Simulation summary

crystal	space group	system	method	result
PtO2N2	#166	N vacancy (VN), in equilibrium with the phases into which the crystal would decompose	r²SCAN+rVV10 with HSE06 band edges	formation energy with Fermi level at valence band top (charge +1) 2.27 eV; formation energy with Fermi level at valence band top (charge 0) 3.14 eV; formation energy with Fermi level at valence band top (charge -1) 5.43 eV; formation energy with Fermi level at valence band top (charge -2) 7.99 eV
Mo3N2	#166	(10-11) facet, N termination above Mo	r2SCAN	tensile surface stress averaged over directions 1.2 N/m
monoclinic CuNb2O6	#14	(011) facet, O termination above O and O, from the bulk band edges	r2SCAN	electron affinity 5.18 eV
Fe7Co	#71	(011) facet, a half-occupied layer of Fe termination above Fe, Fe, Fe and Co	r2SCAN	moment within spheres of topmost atoms (Fe) 3.12 μB; moment within spheres of topmost atoms (Co) 1.92 μB